formula & symmetry & system & method & remark & result \\
\hline
Si(100)-(2×1), with one NH2 and one H on each dimer, and every NH2 on the same side of the row & - & band of the Si-H stretch of SiH bonded to three Si (one mode per cell) at the reacting site before the step N-H* + Hf(NEtMe)4 → N-Hf(NEtMe)3* + HNEtMe, 1.2 nm² cell & GGA-PBEsol & - & mean length of the stretching bonds 1.512 Å \\
amorphous Ga-Zn oxide (Ga:Zn = 5:1) & - & Ga atom (bonded to 5 O; 3.81 Å from the defect) at an O vacancy with one H 2.4 Å away (charge -1; as H on metal; the missing O was bonded to 3 Ga; the metals nearest to the vacant site are Ga at 1.5 Å, Ga at 1.7 Å, Ga at 2.1 Å, Ga at 3.1 Å and Zn at 3.4 Å) & r²SCAN & such values missed their lab check; a learned potential made the glass; metals trap two of the electrons & quadrupole coupling C_Q of ⁷¹Ga -19.5 MHz; field-gradient asymmetry η 0.49 \\
rutile tin(IV) oxide & - & cadmium substitutional on tin (CdSn), charge +1, spin 3/2, about C1 symmetry, nucleus: Cd with 6 O at 2.11 to 2.31 Å, part of the defect, 2.3 Å from the atom with the most spin & DD-PBE0 on HSE06 geometries & the isotropic part lacks core polarization & isotropic ¹¹¹Cd hyperfine coupling a 235 MHz; axial ¹¹¹Cd hyperfine coupling b (A∥ = a + 2b) 21.2 MHz \\
amorphous-phase Ru₃₆Al₅₄N₁₀ & - & melted and then quenched & GGA-PBEsol & a learned potential made the glass & density of states at the Fermi level 0.45 states/(eV atom) \\
clean (110) surface of molybdenum & - & surface Mo atom (bonded to 10 Mo, and to 2 C of the adsorbate; 0.1 Å above the adsorbate-free surface's top heavy atom; one of 4 alike) beside reacted Hf(MeCp)2Me(OMe) (rearranged), surface coverage 0.65 nm⁻² & RPBE ΔSCF on r2SCAN+rVV10 geometries & its lab check passed, but had no case like this; other products may be lower & core-level Mo 3d5/2 binding energy (from the Fermi level, calibrated to one measured line) 227.69 eV; core-level Mo 3d5/2 binding-energy shift (relative to the substrate's own line) -0.21 eV \\
trinickel aluminide (Ni₃Al) & Pm3̄m, #221 & sulfur diffusing interstitially & RPBE + harmonic transition-state theory on rescaled r2SCAN geometries and vibrations & not checked against measurements; run without spin, though r2SCAN would give the crystal moments; most of the impurity would be trapped at vacancies, so a measured diffusivity would be lower & log10 of the diffusivity in m²/s (100 °C) -26.7; log10 of the diffusivity in m²/s (400 °C) -17.1; log10 of the diffusivity in m²/s (800 °C) -12.6; activation energy of diffusion (Arrhenius slope at 400 °C) 1.60 eV; log10 of the diffusion prefactor D0 in m²/s (400 °C) -5.1 \\
θ-aluminum(III) oxide & C2/m, #12 & vacancy-hydrogen pair (V_Al–Hᵢ), charge 0, spin 1, on the Al site with 4 O at a mean 1.77 Å, about C1 symmetry, nucleus: O with 2 Al at 1.90 Å, with the most spin & HSE06 & - & net p spin on the atom (in its PAW sphere) 0.714 electrons \\
wurtzite gallium mononitride & - & fluorine-iron pair (FN–FeGa), net charge +1, S = 2 spin state, roughly Cs-symmetric & HSE06 & - & net spin on all the F atoms 0.00 electrons; net spin on all the Fe atoms 3.64 electrons; net spin on all the Ga atoms 0.06 electrons; net spin on all the N atoms 0.30 electrons \\
diffusion of the pair of substitutional Si and a vacancy on Ta sites along the (11-22) twin boundary in WC-type TaN & - & - & GGA-PBEsol & not checked against measurements; not relaxed in its magnetic state & segregation energy from the same defect in bulk TaN (negative if bound) -3.21 eV \\
monolayer H-WTe2 on a polar monolayer of CuInP2S6 & - & √3×√3 on 1×1 cells, rotated by 30°, the polar layer strained to fit, the polar layer's dipole away from H-WTe2, which lies on its side without the Cu & rev-vdW-DF2 with spin-orbit coupling & not checked against measurements; rough, as the gap is nearly or fully closed & calculated band gap 0.1 eV \\
substitutional N on the O site in amorphous Ga-Zn-O (Ga:Zn = 1:2) & - & where the host O had one 1.85 Å bond to Ga and three bonds to Zn of 2.01, 2.01 and 2.10 Å & r²SCAN & a learned potential made the glass; not checked against measurements, and a related check on crystals missed; the RPA puts such levels lower in energy; one site in one model; may include the glass's own relaxation & transition level below conduction band (+1/-1) 1.31 eV \\
indium gallium oxide (amorphous, 3 In per 1 Ga) & - & O atom (bonded to 3 In; 2.44 Å from the defect) at interstitial H (charge +1; as a hydroxyl; nearest metals Ga at 2.4 Å, In at 2.6 Å, In at 2.7 Å, In at 3.4 Å and In at 3.6 Å) & r²SCAN & such values missed their lab check; a learned potential made the glass & quadrupole coupling C_Q of ¹⁷O 4.47 MHz; field-gradient asymmetry η 0.36 \\
4H-carborundum & - & complex of a chlorine substitutional on carbon and a vanadium substitutional on silicon, 4H polytype, charge +1, spin 3/2, on the quasi-cubic site of C and the quasi-cubic site of Si, about Cs symmetry, nucleus: Si with 4 C at 1.85 to 1.93 Å, 2.69 Å from the atom with the most spin & DD-PBE0 on HSE06 geometries & - & net spin on the atom (in its Voronoi cell) 0.019 electrons \\
hydroxylated (1̄11) surface of monoclinic HfO₂ (2.3 terminal OH/nm², 2.3 bridging OH/nm², 2.3 H₂O/nm²) & - & surface Hf atom (bonded to 7 O, and to O of the adsorbate; 2.3 Å below the adsorbate-free surface's top heavy atom) beside adsorbed atomic O, surface coverage 0.76 nm⁻² & PBEsol ΔSCF on r2SCAN+rVV10 geometries & its lab check passed, but had no case like this; its calibration, in a metal, may not carry over; less sure for a transition metal in a compound & core-level Hf 4f7/2 binding energy (from the vacuum level of the adsorbate-free surface, calibrated to one measured line) 20.76 eV \\
Al₃Pt₂ & P3̄m1, #164 & free-standing 1.06 nm thick (01-12) film, 15-atomic-layer-thick film & RPBE on rescaled r2SCAN geometries & this method missed its lab check on elements' work functions & work function 4.49 eV \\
TaF₅(a) → TaF₄(a) + F(a) on Si-terminated TaSi₂(101̄2) predosed to a coverage of 17.7 Ta atoms/nm² & - & 1.53 nm² surface supercell & harmonic transition-state theory on rev-vdW-DF2 & this method missed its lab check on clean surfaces' barriers; an adsorbed state may be short-lived; the layer has a lower arrangement that the search missed; the surface itself rearranges; a lower path, on which other bonds change too, may exist; may be too fast, as any rise to the separated fragments isn't counted & log10 of the forward rate constant in s⁻¹ (200 °C) 6.9; log10 of the forward rate constant in s⁻¹ (300 °C) 7.9; log10 of the forward rate constant in s⁻¹ (400 °C) 8.6 \\
monoclinic zirconium(IV) oxide & P2₁/c, #14 & yttrium-vacancy pair (YZr–VO), charge 0, spin 1/2, on the O site with 3 Zr at a mean 2.09 Å, about C1 symmetry, nucleus: Zr with 6 O at 2.05 to 2.27 Å, 3.49 Å from the atom with the most spin & HSE06 & - & net spin on the atom (in its Voronoi cell) 0.226 electrons; net s spin on the atom (in its PAW sphere) 0.018 electrons; net p spin on the atom (in its PAW sphere) 0.006 electrons; net d spin on the atom (in its PAW sphere) 0.090 electrons; net f spin on the atom (in its PAW sphere) 0.001 electrons \\
NO* → N* + O* on Ir(100) & - & - & harmonic transition-state theory on r2SCAN+rVV10//rev-vdW-DF2 & the same calculation in rev-vdW-DF2 missed its lab check on barriers & log10 of the forward rate constant in s⁻¹ (200 °C) 10.3; log10 of the forward rate constant in s⁻¹ (300 °C) 10.6; log10 of the forward rate constant in s⁻¹ (400 °C) 10.9; log10 of the backward rate constant in s⁻¹ (300 °C, per site at unit coverages) 3.3 \\
adsorbed Cu monomer on Au(111) stretched biaxially by 1.5% & - & - & transition-state theory on RPBE with r2SCAN+rVV10's prefactor & not checked against measurements & rate per path of hopping in the easiest direction (25 °C) 7e+10 s⁻¹ \\
amorphous InGaZnO₄ with a low mass density of 4.75 g cm⁻³ & - & O atom (of a hydroxyl; neighbours Ga at 1.87 Å (which has 4 O), In at 2.19 Å (6 O), In at 2.60 Å (5 O); H at 0.993 Å; 0.99 Å from the defect) at interstitial H (charge +1; as a hydroxyl; nearest metals Ga at 2.3 Å, Ga at 2.6 Å, In at 2.7 Å, Ga at 2.9 Å and Ga at 3.1 Å) & r2SCAN with half a core hole & such values missed their lab check; a learned potential made the glass; includes a lasting rearrangement of the glass & shift of the onset of the O K-edge absorption (relative to the same atom without the defect) 1.53 eV; shift of the centroid of the O K-edge absorption (relative to the same atom without the defect) 1.47 eV \\
orthorhombic (Pca2_1) ZrO₂(111) ferroelectric capacitor with Ru(0001) electrodes at zero bias & - & 6 cation planes thick, hcp Ru strained to fit the film, abrupt single-domain model, polarization counted from cubic fluorite, with 1/2 O removed for each outermost cation at its top interface, polarized away from the top interface & r2SCAN+rVV10 & not checked against measurements & out-of-plane electric field in the film (negative if it opposes the polarization) 2.7 MV/cm \\
V_O–N complex near the SiO₂/polar Al₀.₂₅Ga₀.₇₅N interface & - & 1.0 Å into the a-SiO₂ layer from interface 1 with the (0001) metal face of Al₀.₂₅Ga₀.₇₅N & r²SCAN & one site in one model; the same calculation in HSE06 missed its lab check & transition level above valence band of Al0.25Ga0.75N (+2/+1) 0.08 eV; transition level above valence band of Al0.25Ga0.75N (+1/0) 0.89 eV; transition level above valence band of Al0.25Ga0.75N (0/-1) 2.13 eV \\
beryllium telluride (BeTe) & F4̄3m, #216 & pure shear stress on the (111) plane in the [112̄] direction & r²SCAN & - & strain energy (at 1.4% shear strain) 0.5 meV/atom; strain energy (at 3.5% shear strain) 3.0 meV/atom; strain energy (at 7% shear strain) 11.7 meV/atom; strain energy (at 10.5% shear strain) 25.3 meV/atom; strain energy (at 14% shear strain) 43.3 meV/atom; strain energy (at 17.5% shear strain) 65.0 meV/atom \\
hafnium(IV) carbide (HfC) & Fm3̄m, #225 & cleavage on the (111) plane & r²SCAN & this method missed its lab check; r2SCAN probably overstates the clean faces' magnetism; may depend on the slab's thickness; leaves out plastic flow and lattice trapping & Griffith mode-I fracture toughness 1.80 MPa m^0.5 \\
the reaction Si3H8* → SiH3SiH2SiH2* + H* on Ni/Si-terminated NiSi(111) precovered with 1.9 dmap per nm² & - & 1.54 nm² cell, dmap: 1-dimethylamino-2-propoxide & optB88-vdW//rev-vdW-DF2 & the same calculation in rev-vdW-DF2 missed its lab check on clean surfaces' barriers; the layer has a lower arrangement that the search missed; getting through the layer probably has a higher barrier; no saddle, as the path falls straight to the products & energy of the proposed path's top relative to the gas-phase reactant -0.50 eV \\
β-trisilicon tetranitride & - & carbon-titanium pair (CSi–TiSi), charge -3, spin 1/2, about C1 symmetry, nucleus: N with 1 C at 1.43 Å, 1 Si at 1.70 Å and 1 Ti at 1.91 Å, 1.91 Å from the atom with the most spin & HSE06 & - & net p spin on the atom (in its PAW sphere) -0.018 electrons \\
bare Cu(100) slab & - & recoil ejection of Cu from the surface, PKA: outermost Cu, 8 Cu-Cu bonds to the surface, recoil energy 8.799 eV at polar angle 50° from the outward normal, random unblocked azimuth, 1.01 nm² cell, 0 K, single MD trajectory & r2SCAN molecular dynamics & may be off, as the trajectory didn't conserve energy well & gain in potential energy (at 15.43 fs) 0.95 eV; gain in potential energy (at 32.56 fs) 1.65 eV; gain in potential energy (at 46.33 fs) 1.83 eV; gain in potential energy (at 62.44 fs) 2.49 eV; gain in potential energy (at 81.45 fs) 3.10 eV; gain in potential energy (at 101.61 fs) 3.72 eV \\
Rh(CH₂CHCH₂)(CO)₂ adsorbed on a MnP-type RhSi(011) slab (axes b < a < c), Si-terminated and precovered with 12.6 H per nm² & - & 1.58 nm² surface supercell & rev-vdW-DF2 & this method missed its lab check on clean surfaces; the layer rearranges into a higher form than its reference, and a lower one may exist & adsorption energy (negative if bound) -1.69 eV; change in adsorption energy from the clean surface (positive if weaker) 1.14 eV \\
Sb atom inserted into amorphous SiBCN containing 8% H & - & q = 0, average of the lowest-energy sites of the cells & r²SCAN & the glass is a bond-switching model; the guest binds to a flaw of the glass in some cells; an electronic state is unsure & Bader charge of Sb 0.51 e; net spin moment 1 μB \\
elementary step CH₃OH* → CH₂OH* + H* on CO-covered Ru(0001) with 5.9 preadsorbed CO per nm² & - & 1.02 nm² surface supercell & r2SCAN+rVV10//rev-vdW-DF2 & the same calculation in rev-vdW-DF2 missed its lab check on clean surfaces' barriers; any barrier to entering the layer is left out & energy of the transition state relative to the gas-phase reactant -0.43 eV \\
surface dissociation step CH₂CHCC* + * → CHCHCC* + H* on Al/Ru-terminated RuAl(110) & - & - & RPBE//rev-vdW-DF2 & - & activation barrier from the adsorbed reactant 0.23 eV \\
hafnium(IV) silicate (HfSiO₄) & I4₁/amd, #141 & nitrogen substitutional on oxygen (NO), total magnetic moment 1 μB for q = 0 and 0 μB for q = -1 & DD-r2SCAN & such values missed their lab check & vertical emission energy if radiative (electron capture at charge 0) 3.79 eV; vertical photoionization energy (electron release from charge -1) 6.44 eV; vertical emission energy if radiative (hole capture at charge -1) 2.14 eV; vertical photoionization energy (hole release from charge 0) 4.80 eV \\